## Al₂SSe₂ (No. 12)
vdW-DF-cx results
remark: doubtful: it includes the strain energy of another functional's geometry
energy relative to the Imm2 structure: 7.78 meV/atom